DFT results

amorphous InGaZnO4 with a low mass density of 5.24 g cm⁻³, Zn atom (bonded to 4 O; 3.20 Å from the defect) at interstitial H (charge +1; as a hydroxyl; nearest metals Ga at 2.4 Å, In at 2.6 Å, Zn at 3.2 Å, Zn at 3.4 Å and Ga at 3.8 Å); DFT-r2SCAN (remark: not checked against measurements; a learned potential made the glass; the structure isn't a minimum in HSE06; without the cell's charged background, about 0.2 eV higher per unit of positive charge; with the core hole its sign may differ); initial-state ΔBE(Zn 1s) vs. the Zn mean in the defect-free film 0.17 eV; initial-state chemical shift of the Zn 1s XPS binding energy from the same atom's defect-free value 0.13 eV
amorphous In-Ga-Zn oxide (In:Ga:Zn = 3:1:2), Zn atom (bonded to 4 O; 2.45 Å from the defect) at interstitial H (charge -1; as a hydroxyl; nearest metals Zn at 2.3 Å, Zn at 2.5 Å, In at 2.8 Å, In at 2.8 Å and Zn at 2.9 Å); DFT-r2SCAN (remark: not checked against measurements; a learned potential made the glass; it may ionize in a larger cell; metals trap two of the electrons, and in HSE06 such forms are almost never as stable as charge +1; without the cell's charged background, about 0.2 eV higher per unit of positive charge; with the core hole its sign may differ); initial-state ΔBE(Zn 1s) vs. the Zn mean in the defect-free film 0.11 eV; initial-state chemical shift of the Zn 1s XPS binding energy from the same atom's defect-free value -0.31 eV